In3BP2As2 [Pmm2] was studied in PET-OMAD-S (machine-learned potential), where its GH equals 33.41 GPa, its modulus of elasticity (Hill average) equals 86.27 GPa, its Poisson's ratio νH in the Hill approximation equals 0.291, its empirically estimated Vickers hardness equals 5.044 GPa, its aggregate compressional wave velocity VP equals 4.654 km s⁻¹ and its aggregate shear-wave velocity VS equals 2.526 km s⁻¹.